DFT results

Within PBEsol on rescaled r2SCAN geometries, the B–vacancy complex in cubic Ta [#229] (exposed to B2H6 and H2 at 1 bar each, equilibrium vacancy population, compound formation suppressed) (remark: not checked against measurements) is found to have a log₁₀ solubility of B (B/host atomic ratio) at 100 °C of -16.7 and a log₁₀ solubility of B (B/host atomic ratio) at 400 °C of -6.1.